Formula; Space group; Case; Method; Remark; Result
GaAlO3; -; Hg_Ga defect in a sheet, 1 in 7; r²SCAN+rVV10; doubtful; CBM depth below vacuum 8.56 eV
K2WBr6; Fm-3m; -; r²SCAN; doubtful; electronic density of states near the Fermi level (within about 0.4 eV) 0.769 states/eV per atom
Ruddlesden–Popper Li2SrNb2O7; Cmcm; N_O defect (site 1 of 4), 1 in 14; HSE06; doubtful; calculated largest Eg near the Fermi energy 1.037 eV
Ba3Sr; Fm-3m; -; PET-MAD-S 1.6 (machine-learned potential); -; compression modulus 8 GPa